{"formula": "Ir(cod)Cp adsorbed on Ir(211) precovered with 7.7 CO per nm²", "case": "1.82 nm² cell, cod: 1,5-cyclooctadiene", "xc": "optB88-vdW//rev-vdW-DF2", "remark": "the same calculation in rev-vdW-DF2 missed its lab check on clean surfaces", "formation energy (against Ir(cod)Cp(g)) [eV]": -1.82}